Simulation summary

r²SCAN predicts that an Au dopant on a Ti site in TiS₂ in I4₁/amd (1 in 8) (remark: doubtful: it includes the strain energy of another functional's geometry) has an energy of substitution of 5.83 eV.